First-principles data

ZnCuIrRu [F-43m] | GGA-PBEsol (remark: doubtful: the average over energy may be far from the value at the Fermi level itself, and can even change the other way) | density of states within about 0.2 eV of the Fermi level: 0.919 states/eV per atom
ZrHfB4 [P6/mmm], -3% biaxial strain parallel to (10-10), zero out-of-plane strain | GGA-PBEsol | density of states within about 0.2 eV of the Fermi level: 0.097 states/eV per atom | energy relative to the unstrained cell: 40.40 meV/atom | mean in-plane stress, positive in tension: -23.11 GPa
AlNb4GeC2 [P-6m2] | HSE | density of states within about 0.2 eV of the Fermi level: 0.254 states/eV per atom | shear modulus (Hill average): 119.4 GPa | Young's modulus (Hill average): 299.0 GPa | elastic constant C11: 327.7 GPa | elastic constant C12: 111.8 GPa | elastic constant C13: 155.1 GPa
Al2Sr3Ge2 [Immm], (100) plane strained biaxially by -0.75% | DFT-LDA | density of states within about 0.2 eV of the Fermi level: 0.291 states/eV per atom